{"compound": "γ-Ti₃O₅", "system": "titanium-site rhodium (site 1 of 2), 1 out of 12", "method": "DFT-HSE06", "remark": "doubtful: the cell isn't fully relaxed", "electronic DOS in a window of about ±0.4 eV centered on the Fermi energy [states/eV per atom]": 0.170}
{"compound": "LaCu₂O₄", "space_group": "No. 88", "method": "PBEsol+DMFT", "max. long-lived d moment (PM state) [μB]": 0.312, "maximum instantaneous local moment of a d shell [μB]": 0.864, "effective mass enhancement": 2.139}
{"compound": "K3AuSe2", "space_group": "R-3c", "system": "neutral Au vacancy, 24-atom cell, from the pure elements", "method": "DFT-r2SCAN", "formation enthalpy [eV]": 1.78}
{"compound": "Rh2ZnSn4", "space_group": "R-3m", "system": "Cu substituting for Zn, 1 in 4", "method": "AM05", "remark": "doubtful: it includes the strain energy of another functional's geometry", "ΔE_sub [eV]": 0.41}
{"compound": "V₈N", "space_group": "No. 136", "system": "(100) slab, t_film = 12.9 Å", "method": "DFT-HSE06", "electron work function [eV]": 4.84}
{"compound": "ordered Al₀.₅In₀.₅P₀.₂₅As₀.₂₅Sb₀.₅", "space_group": "No. 38", "method": "r2SCANh", "cell volume per atom [Å³/atom]": 27.7}
{"compound": "TlMnSbI₆", "space_group": "No. 149", "system": "neutral missing iodine atom, 27 atoms per supercell", "method": "DFT-HSE06", "remark": "doubtful: the moment doesn't fit the electron count, so bands are partly filled on this k-mesh", "calculated largest spacing between adjacent energy levels near the Fermi level [eV]": 1.193, "calculated E_LUMO − E_HOMO [eV]": 0.000, "net spin magnetization integrated over the cell [μB]": 15, "maximum atom-resolved spin moment [μB]": 4.701}
{"compound": "Y₃ScAg₂", "space_group": "No. 123", "method": "DFT-HSE06", "calculated band gap [eV]": 0.00}
{"compound": "Cu₂Al₃", "space_group": "No. 164", "system": "copper-site palladium, 1 out of 12", "method": "PET-OMat-S (machine-learned potential)", "ΔE_sub [eV]": -1.67}
{"compound": "Fe₂Co₂Ni", "space_group": "No. 107", "method": "EAM (force field)", "cell volume per atom [Å³/atom]": 11.3}
{"compound": "orthorhombic LaTiO3", "space_group": "Pnma", "system": "Pt substituting for Ti, 1 in 8", "method": "DFT-r2SCAN", "lattice parameter a [Å]": 5.660, "unit-cell parameter b [Å]": 7.917, "c-axis lattice parameter [Å]": 5.629, "average distance from the dopant site to its 6 nearest neighbors [Å]": 2.300, "ΔV/V (per-atom volumes) [%]": 2.643}
{"compound": "H2VO3", "space_group": "C2/c", "system": "Ta substituting for V, 25% Ta", "method": "r2SCAN+D3(BJ)", "calculated largest spacing between adjacent energy levels near the Fermi level [eV]": 1.085, "calculated E_LUMO − E_HOMO [eV]": 0.000}
{"compound": "ordered InAl₂.₅Ga₀.₅BP₅", "space_group": "No. 8", "method": "GFN1-xTB (tight binding)", "remark": "doubtful: it includes the strain energy of another functional's geometry", "alloy formation enthalpy from the R3m parent compounds InGa₃BP₅ and InAl₃BP₅ [meV atom⁻¹]": -18.15}
{"compound": "NiBi₂", "space_group": "No. 205", "system": "(001) slab, t_film = 9.7 Å", "method": "r2SCAN+rVV10", "electronic DOS in a window of about ±0.2 eV centered on the Fermi energy [states/eV per atom]": 0.528}
{"compound": "Ga₅Al₂As₂Sb₅", "space_group": "No. 1", "system": "neutral arsenic-on-antimony antisite defect (site 2 of 5), 28 atoms per supercell", "method": "DFT-HSE06", "calculated largest spacing between adjacent energy levels near the Fermi level [eV]": 0.772, "calculated E_LUMO − E_HOMO [eV]": 0.772}
{"compound": "1T-NbS₂", "space_group": "No. 164", "system": "sulfur-site arsenic, 1 out of 18", "method": "r2SCAN+D3(BJ)", "ΔE_sub [eV]": 1.66}
{"compound": "MgCN2", "space_group": "Pnma", "system": "O substituting for N (site 2 of 2), 1 in 16", "method": "DFT-PBEsol", "ΔE_sub [eV]": -0.31}
{"compound": "FeCo₈Ni₃", "space_group": "No. 162", "system": "(101̄0) slab, t_film = 11.1 Å", "method": "DFT-r2SCAN", "average nearest-neighbour interatomic distance [Å]": 2.401, "geometric slab thickness excluding atomic radii [Å]": 9.757, "shortest nearest-neighbor distance [Å]": 2.336}
{"compound": "CaMg3Ge8O20", "space_group": "Pm", "method": "DFT-r2SCAN", "ρ [g/cm³]": 5.110, "average nearest-neighbour interatomic distance [Å]": 1.880, "lattice parameter a [Å]": 7.326, "unit-cell parameter b [Å]": 5.649, "c-axis lattice parameter [Å]": 7.962, "lattice angle β of the conventional cell [deg]": 90.12}
{"compound": "KLiMnCl6", "space_group": "P312", "system": "neutral Cl interstitial, 27-atom cell", "method": "PBEsol+DMFT", "max. long-lived d moment (PM state) [μB]": 3.619, "maximum instantaneous local moment of a d shell [μB]": 3.773}
{"compound": "La4Y2C3Se3", "space_group": "C2/m", "method": "DFT-HSE06", "calculated band gap [eV]": 0.41}
{"compound": "UNi₄Al", "space_group": "No. 216", "system": "aluminum-site thallium, 1 out of 4", "method": "DFT-r2SCAN", "ΔE_sub [eV]": 1.47}
{"compound": "Ge₅Si", "space_group": "No. 189", "system": "(101̄1) slab, 8.8 Å slab, dangling bonds saturated with H", "method": "HSEsol", "calculated lowest direct bandgap [eV]": 2.099}
{"compound": "Y₃O₄Cl", "space_group": "No. 63", "system": "oxygen-site nitrogen (site 1 of 3), 1 out of 16", "method": "DFT-r2SCAN", "remark": "doubtful", "calculated largest spacing between adjacent energy levels near the Fermi level [eV]": 2.502}
{"compound": "Sc₂CoSnO₆", "space_group": "No. 146", "system": "neutral scandium-on-cobalt antisite defect, 40 atoms per supercell", "method": "v2-sregTM", "net spin magnetization integrated over the cell [μB]": 7.996, "maximum atom-resolved spin moment [μB]": 2.426}
{"compound": "Y₂OBr₂", "system": "freestanding sheet", "method": "AM05", "electron affinity (EA) [eV]": 4.03}
{"compound": "ordered In₀.₁₂₅Ga₀.₈₇₅Te₀.₁₂₅Se₀.₈₇₅", "space_group": "No. 156", "method": "HSE06+D3(BJ)", "calculated largest spacing between adjacent energy levels near the Fermi level [eV]": 1.324, "calculated E_LUMO − E_HOMO [eV]": 1.324}
{"compound": "Ti₅Si₃O", "space_group": "No. 193", "system": "neutral nitrogen interstitial, 36-atom supercell, referenced to the pure elements", "method": "OFR2", "remark": "doubtful: it includes the strain energy of another functional's geometry", "formation enthalpy [eV]": -0.38}
{"compound": "LaPd", "space_group": "No. 62", "system": "palladium-site gold, 1 out of 16", "method": "DFT-PBEsol", "electronic DOS in a window of about ±0.4 eV centered on the Fermi energy [states/eV per atom]": 0.758}
{"compound": "TlMnAlF₆", "space_group": "No. 149", "system": "neutral thallium self-interstitial, 27 atoms per supercell", "method": "DFT-r2SCAN", "maximum atom-resolved spin moment [μB]": 4.417}
{"compound": "MgGeP₂", "space_group": "No. 122", "system": "phosphorus-site chlorine, 1 out of 16", "method": "DFT-HSE06", "lattice parameter a [Å]": 5.745, "c-axis lattice parameter [Å]": 10.84, "average distance from the dopant site to its 4 nearest neighbors [Å]": 2.666, "ΔV/V (per-atom volumes) [%]": 1.489}
{"compound": "CrPt6Sb", "space_group": "P4/mmm", "system": "neutral Pt vacancy (next to 2 Cr, 8 Pt and 2 Sb), 32-atom cell, from the pure elements", "method": "PET-OMat-S (machine-learned potential)", "formation enthalpy [eV]": 0.80}